r2SCAN run on Rh3CuAl2 (P4/mmm, tetragonal), point defect V_Rh^{0} (8-fold site), pure-element reservoirs, 24-atom supercell finished: defect formation energy = 1.58 eV